Calculated properties

Q: What does rev-vdW-DF2 give for CH₃CC(O)CHC_ads on ruthenium (0001)?
A: The adsorbate net charge from Bader charge analysis is -0.94 e, the ΔΦ (after minus before adsorption) at one adsorbate per 1.02 nm² is 0.16 eV and the highest harmonic wavenumber of the adsorbate is 3068 cm⁻¹.

Task: estimate the rev-vdW-DF2 result for N adatom on Mo(110) already carrying 12.5 NH species/nm² (simulation cell of 1.12 nm² in the surface plane).
Answer: adsorbate net charge from Bader charge analysis -1.43 e, adsorption-induced work function change -0.01 eV and highest harmonic wavenumber of the adsorbate 725 cm⁻¹